First-principles data

At the PBE0-D3(BJ) level, the gas-phase reaction Y(NEt2)3 + NH3 → Y(NH2)(NEt2)2 + HNEt2 shows a transition-state imaginary wavenumber (magnitude) of 1250 cm-1, a TS N-H bond distance (cleaving bond) of 1.275 Å, a TS Y-N bond distance (cleaving bond) of 2.364 Å, a forming N-H bond length in the transition state of 1.364 Å and a forming Y-N bond length in the transition state of 2.373 Å.
At the ωB97X-D3(BJ) level, gaseous MoO2Cl(OEt) (name: chloro(ethoxo)dioxomolybdenum) shows a Hirshfeld charge on Mo of 0.94 e, a charge from Hirshfeld population analysis on each terminal O bound to the central Mo of -0.33 e, a Hirshfeld charge on Cl of -0.19 e and a Hirshfeld fragment charge of the ethoxido ligand of -0.09 e.
According to PBEsol on r2SCAN geometries, glide on (11-22) with slip vector 1/3[-1-123] in aluminium nitride (P6₃mc, hexagonal) (slip between atomic layers separated by 1.01 Å) (remark: not checked against measurements) has a γ_us (normal and lateral relaxation) of 3606 mJ/m².
At the hybrid DFT (HSE06) level, F on O's site next to interstitial F in α-quartz SiO2 (P3221) (charge -1, spin 1/2, about C1 symmetry, nucleus: O with 2 Si at 1.60 to 1.65 Å, 1.65 Å from the atom with the most spin) (remark: this charge is never the stable one) shows a ¹⁷O A-tensor eigenvalue of smallest magnitude of -43.5 MHz, a principal component of A(¹⁷O) with the second-largest magnitude of -45.0 MHz, a ¹⁷O A-tensor eigenvalue of largest magnitude of -91.9 MHz and a core spin-polarisation contribution to A_iso(¹⁷O) of 11.9 MHz.
At the r2SCAN on HSE06 geometries level, a S_O center in monoclinic hafnium(IV) oxide (P2₁/c, monoclinic) (charge +1, spin 1/2, on the O site with 3 Hf at a mean 2.08 Å, about C1 symmetry, nucleus: S with 2 O at 2.35 to 2.58 Å and 4 Hf at 2.43 to 2.89 Å, part of the defect and with the most spin) (remark: this charge is never the stable one; the isotropic part lacks core polarization) shows an A_iso(³³S) of 49.6 MHz and an anisotropic ³³S hyperfine parameter b (A∥ = a + 2b) of 56.6 MHz.
According to r2SCAN-D4//ωB97X-D3(BJ), the gas-phase dissociation OEt → HCHO + CH3 (parent molecule: ethoxyl radical) (remark: not checked against measurements; a structure keeps a stray imaginary mode) has a 0 K bond dissociation energy of 0.62 eV.
According to LAK ΔSCF on r2SCAN geometries, an In atom (with a share of the trapped electrons; neighbours O at 2.12, 2.25, 2.27 and 2.64 Å; nearest metal In at 3.19 Å; 2.48 Å from the defect) at interstitial H (charge -1; as a hydroxyl; nearest metals In at 2.5 Å, Zn at 2.6 Å, In at 2.7 Å, In at 2.7 Å and In at 3.0 Å) in amorphous phase of In-Ga-Zn-O with 4:1:1 cation stoichiometry (remark: not checked against measurements; a learned potential made the glass; it may ionize in a larger cell; metals trap two of the electrons, and in HSE06 such forms are almost never as stable as charge +1; without the cell's charged background, about 0.2 eV higher per unit of positive charge) has an In 3d binding energy relative to the average for indium in the defect-free film of -0.73 eV.
According to HSE06 on r2SCAN geometries, an H atom (neighbours In at 1.89 Å (which has 5 O), In at 2.04 Å (5 O); nearest O at 2.60 and 2.61 Å) at interstitial H (charge -1; as H on metal; nearest metals In at 1.9 Å, In at 2.0 Å, In at 2.9 Å, In at 3.1 Å and In at 3.1 Å) in amorphous form of In₂O₃ (remark: such values missed their lab check, which had only other elements; a learned potential made the glass; usually not the lowest form at this charge) has a ²H C_Q of 0.037 MHz and an EFG asymmetry parameter η of 0.67.